* Hf$_{5}$Se$_{6}$Te$_{4}$ in Cm: r2SCAN+D3(BJ) DOS within ~0.4 eV of E$_{F}$ 0.126 states/eV per atom